{"formula": "normal Si-Si bond with added hydrogen near the Si(001)/SiO₂ interface in model 2", "case": "1.9 Å into the Si from interface 1", "xc": "DFT-r2SCAN", "remark": "one site in one model; shallow levels aren't counted; the passivant doesn't stay bonded at the defect; the defect moves or rebonds away from this site; includes a wider rearrangement of the stack", "preferred charge state for a Fermi level at the Si valence-band edge [e]": 1, "defect charge state with the Fermi level at the Si conduction band edge [e]": -1}